Calculated properties

Calculations on a Zn atom (bonded to 4 O; 2.71 Å from the defect) at an O vacancy holding one H (charge -1; as H on metal; the missing O was bonded to 3 In; nearest metals In at 1.6 Å, In at 1.9 Å, In at 2.1 Å, Zn at 3.0 Å and Zn at 3.3 Å) in amorphous InGaZnO4 of low density (4.75 g/cm³) with LAK on r²SCAN geometries (remark: such values missed their lab check; a learned potential made the glass; it may ionize in a larger cell; metals trap two of the electrons, and in HSE06 such forms are almost never as stable as charge +1) yield a quadrupole coupling C_Q of ⁶⁷Zn of 38.8 MHz.